| Crystal | Space group | Case | Functional | Remark | Result |
|---|---|---|---|---|---|
| NiTaSi | R-3m, No. 166 | Ge substituting for Si (Ge_Si), 1 out of 8 | r²SCAN | - | ΔE_sub 0.49 eV |
| AlScY6N8 | R-3m, No. 166 | neutral interstitial N (N_i), 48-atom host supercell | TM | - | calculated E_gap (HOMO-LUMO) 0.000 eV |
| Mg3Pt12Ag | P4/mmm | - | r²SCAN | - | density of states within about 0.4 eV of the Fermi energy 0.738 states/eV per atom |
| LaO | I-43m | (110) surface, 10.5 Å film | r²SCAN+D3(BJ)-ATM | - | work function Φ 2.34 eV |
| Au6HfMg5 | C2/m, No. 12 | - | PBEsol | - | density of states within about 0.4 eV of the Fermi energy 0.365 states/eV per atom; G_VRH 36.35 GPa; Young's modulus E in the Hill approximation 96.98 GPa; Poisson's ratio (Hill) 0.334; polycrystalline longitudinal sound velocity 3.551 km s⁻¹; transverse elastic wave velocity in the polycrystal 1.774 km s⁻¹ |
| W2K2O7 | P21/c, No. 14 | (010) face, thickness t = 20.6 Å | LDA | - | surface energy γ 0.31 J/m^2 |
| Mo4W3Ta | Immm, No. 71 | (100) face, thickness t = 7.9 Å | r²SCAN+SOC | doubtful: it includes the strain energy of another functional's geometry | surface energy γ 3.82 J/m^2 |
| Zn3PdBa4 | Pmm2, No. 25 | In substituting for Zn (In_Zn) (site 3 of 3), 1 out of 12 | r²SCAN+SOC | - | density of states within about 0.4 eV of the Fermi energy 0.826 states/eV per atom |
| AlPtMnTi | F-43m, No. 216 | (110) face, thickness t = 4.2 Å | PBEsol | doubtful | calculated bandgap energy 0.00 eV |
| AlTi2BaO6 | Cm, No. 8 | - | HISS | - | calculated E_gap (HOMO-LUMO) 2.944 eV; largest on-site spin moment 0.777 μ_B |
| GeSiO4 | Cmmm, No. 65 | (010) face, thickness t = 15.3 Å | PBEsol | - | IP 7.71 eV |
| KP | P212121, No. 19 | (100) face, thickness t = 6.0 Å | r²SCAN | - | surface energy γ 0.30 J/m^2 |
| Y2Sb | I4/mmm, No. 139 | Bi substituting for Sb (Bi_Sb), 1 out of 10 | r²SCAN+D3(BJ)-ATM+SOC | doubtful: it includes the strain energy of another functional's geometry | ΔE_sub 0.72 eV |
| YLi2RbCl6 | R-3, No. 148 | (11-20) face, thickness t = 13.0 Å | PBEsol | - | calculated minimum direct band gap 4.601 eV |
| Pd2InAl | P4/mmm | - | r²SCAN+SOC | - | density of states within about 0.2 eV of the Fermi energy 0.315 states/eV per atom |
| MoK2O3S | C2/m, No. 12 | neutral S vacancy (V_S), 28-atom host supercell | HSE06 | - | calculated max. energy gap near EF 2.230 eV; calculated E_gap (HOMO-LUMO) 2.230 eV |